Relaxed structures from a DFT study of tricarbonyl(1,3-cyclohexadiene)ruthenium adsorbed on amorphous Al2O3 with 7.2 OH per nm²

They can include metastable forms and reference structures, such as a clean host or a free molecule. Learned potentials proposed many of the starting structures, and made any amorphous part.

A slab (Al36C9H22O64Ru), relaxed in r2SCAN+rVV10 with the first 52 atoms held:
132
Lattice="10.3634 0 0 -0.0736 10.699 0 0 0 33" pbc="T T F"
H 0.559 4.656 5
H 9.607 0.713 5.199
H 5.632 10.403 5.731
O 0.467 5.129 5.829
O 9.748 10.666 5.761
H 9.216 6.821 6.071
O 5.081 10.394 6.52
H 5.85 3.325 6.611
H 1.074 0.032 6.696
O 8.667 6.339 6.703
O 9.895 2.857 6.856
O 7.309 9.059 6.923
O 7.394 1.112 7.008
O 5.21 2.731 7.013
O 2.407 3.369 7.13
Al 9.449 4.684 7.081
Al 1.776 5.05 7.104
O 2.843 6.349 7.106
Al 8.641 10.293 7.097
O 1.708 0.529 7.281
Al 1.059 2.227 7.485
Al 5.694 1.061 7.626
O 7.882 4.029 7.639
O 9.609 8.793 7.656
Al 5.698 9.097 7.78
Al 8.473 2.212 7.85
Al 8.071 7.673 7.858
O 3.776 9.044 8.201
Al 3.864 3.176 8.336
O 0.419 4.942 8.326
O 9.387 0.712 8.424
Al 3.141 7.388 8.432
O 4.031 1.361 8.509
O 6.329 7.542 8.528
Al 2.936 10.63 8.5
O 5.972 10.427 8.972
Al 6.879 4.149 9.114
O 0.801 2.328 9.245
O 5.134 4.168 9.174
Al 10.305 8.272 9.16
O 1.593 7.613 9.329
O 9.011 7.104 9.36
O 7.605 2.534 9.503
O 2.728 4.054 9.619
Al 0.226 0.58 9.739
O 4.096 6.629 9.674
Al 0.954 4.024 9.782
O 1.936 10.629 9.955
O 7.274 5.504 10.122
Al 5.875 6.843 10.183
O 9.971 9.604 10.252
Al 4.009 4.947 10.604
Al 5.894 10.118 10.641
Al 8.89 5.94 10.712
O 10.044 4.544 10.947
Al 8.027 1.814 11.082
Al 1.987 7.26 11.083
O 9.749 1.321 11.214
O 6.38 8.449 11.201
O 4.396 10.531 11.498
O 6.889 0.56 11.576
O 2.478 5.644 11.574
O 5.232 5.973 11.617
O 4.528 3.555 11.741
O 0.259 7.409 11.655
Al 2.561 10.389 11.684
Al 10.101 9.114 11.898
O 2.735 8.53 12.06
O 7.671 3.126 12.18
O 2.318 1.421 12.328
O 8.594 5.92 12.531
O 0.886 10.219 12.53
Al 0.413 1.2 12.707
Al 6.031 3.342 12.745
Al 3.507 2.59 12.812
Al 9.627 4.345 12.804
Al 7.07 8.495 12.886
Al 5.372 0.231 13.035
O 8.821 8.623 12.971
O 0.296 2.913 13.322
Al 2.261 5.351 13.321
Al 5.132 6.141 13.321
O 5.095 1.915 13.475
O 0.536 5.485 13.521
Al 9.954 7.014 13.458
H 1.222 3.252 13.64
O 2.647 3.735 13.795
O 6.484 7.145 13.826
O 6.652 9.999 13.794
O 9.44 0.915 13.948
O 6.041 4.703 13.882
O 3.494 6.569 13.879
Al 2.85 8.334 13.933
O 3.923 9.977 13.903
Al 7.623 5.621 14.185
O 0.986 8.023 14.159
O 8.643 4.115 14.371
Al 8.094 10.62 14.664
Al 9.203 2.504 14.882
O 8.882 6.735 14.948
H 3.927 10.049 14.875
H 0.816 8.361 15.047
H 8.61 7.572 15.377
O 7.692 1.508 15.45
H 5.221 2.208 15.71
O 2.998 8.654 15.684
O 8.541 9.382 15.798
H 2.705 2.294 15.964
H 7.184 1.639 16.253
O 10.245 2.588 16.259
H 2.854 7.937 16.301
H 0.155 3.476 16.496
O 6.596 5.591 16.47
O 1.919 5.758 16.554
H 8.981 9.629 16.612
C 4.767 2.185 16.693
C 3.357 2.218 16.827
C 5.659 5.063 16.894
C 2.817 5.163 16.954
Ru 4.226 4.071 17.645
C 5.485 2.278 17.939
H 6.561 2.439 17.893
C 2.87 2.35 18.161
H 1.806 2.542 18.255
H 5.337 0.417 18.985
C 5.019 1.457 19.123
H 3.052 0.532 19.255
C 3.492 1.536 19.274
C 4.285 4.71 19.447
H 5.515 1.814 20.027
H 3.221 1.972 20.237
O 4.326 5.023 20.547

A slab (Al36C9H22O64Ru), relaxed in r2SCAN+rVV10 with the first 52 atoms held:
132
Lattice="10.3634 0 0 -0.0736 10.699 0 0 0 33" pbc="T T F"
H 0.559 4.656 5
H 9.607 0.713 5.199
H 5.632 10.403 5.731
O 0.467 5.129 5.829
O 9.748 10.666 5.761
H 9.216 6.821 6.071
O 5.081 10.394 6.52
H 5.85 3.325 6.611
H 1.074 0.032 6.696
O 8.667 6.339 6.703
O 9.895 2.857 6.856
O 7.309 9.059 6.923
O 7.394 1.112 7.008
O 5.21 2.731 7.013
O 2.407 3.369 7.13
Al 9.449 4.684 7.081
Al 1.776 5.05 7.104
O 2.843 6.349 7.106
Al 8.641 10.293 7.097
O 1.708 0.529 7.281
Al 1.059 2.227 7.485
Al 5.694 1.061 7.626
O 7.882 4.029 7.639
O 9.609 8.793 7.656
Al 5.698 9.097 7.78
Al 8.473 2.212 7.85
Al 8.071 7.673 7.858
O 3.776 9.044 8.201
Al 3.864 3.176 8.336
O 0.419 4.942 8.326
O 9.387 0.712 8.424
Al 3.141 7.388 8.432
O 4.031 1.361 8.509
O 6.329 7.542 8.528
Al 2.936 10.63 8.5
O 5.972 10.427 8.972
Al 6.879 4.149 9.114
O 0.801 2.328 9.245
O 5.134 4.168 9.174
Al 10.305 8.272 9.16
O 1.593 7.613 9.329
O 9.011 7.104 9.36
O 7.605 2.534 9.503
O 2.728 4.054 9.619
Al 0.226 0.58 9.739
O 4.096 6.629 9.674
Al 0.954 4.024 9.782
O 1.936 10.629 9.955
O 7.274 5.504 10.122
Al 5.875 6.843 10.183
O 9.971 9.604 10.252
Al 4.009 4.947 10.604
Al 5.898 10.117 10.642
Al 8.888 5.94 10.714
O 10.049 4.547 10.954
Al 8.026 1.814 11.083
Al 1.988 7.265 11.081
O 9.752 1.324 11.216
O 6.377 8.44 11.194
O 4.394 10.523 11.497
O 6.9 0.553 11.573
O 2.475 5.646 11.564
O 5.231 5.975 11.617
O 0.261 7.418 11.656
Al 2.557 10.391 11.691
O 4.519 3.561 11.753
Al 10.094 9.122 11.897
O 2.737 8.527 12.065
O 7.667 3.119 12.188
O 2.31 1.426 12.326
O 8.601 5.928 12.533
O 0.882 10.221 12.535
Al 0.407 1.201 12.713
Al 3.502 2.587 12.825
Al 6.026 3.33 12.756
Al 9.637 4.357 12.811
Al 7.062 8.478 12.877
Al 5.339 0.225 13.041
O 8.811 8.633 12.965
O 0.288 2.91 13.346
Al 2.267 5.345 13.302
Al 5.137 6.129 13.32
Al 9.959 7.024 13.445
O 5.084 1.908 13.474
O 0.548 5.498 13.528
H 1.217 3.246 13.664
O 2.641 3.736 13.803
O 6.484 7.136 13.839
O 6.606 9.969 13.777
O 9.416 0.905 13.945
O 6.04 4.696 13.887
O 3.493 6.559 13.877
Al 2.85 8.332 13.94
O 3.859 9.999 13.903
Al 7.628 5.627 14.219
O 0.984 8.04 14.163
O 8.656 4.133 14.368
Al 8.034 10.634 14.63
Al 9.137 2.494 14.851
O 8.908 6.769 14.937
H 3.819 10.16 14.86
H 0.761 8.48 14.991
O 7.559 1.548 15.299
H 8.628 7.606 15.36
O 3.028 8.607 15.697
O 8.491 9.432 15.801
H 6.89 1.791 15.94
O 3.883 1.544 16.187
H 1.925 4.008 16.224
O 10.053 2.476 16.313
O 7 5.424 16.328
H 3.597 5.836 16.266
H 2.765 7.919 16.306
H 8.943 9.726 16.594
H 10.235 3.332 16.701
C 4.333 2.407 16.788
C 6.265 4.748 16.918
H 1.226 5.33 17.141
C 2.021 4.571 17.156
C 3.359 5.271 17.163
Ru 4.929 3.859 17.898
H 1.634 2.627 18.041
C 1.872 3.639 18.37
C 3.919 5.747 18.39
H 4.5 6.659 18.458
C 6.152 2.919 19.042
H 1.037 3.958 19.005
C 3.132 3.628 19.207
C 3.806 4.858 19.49
O 6.862 2.358 19.744
H 3.175 2.866 19.979
H 4.291 5.066 20.435
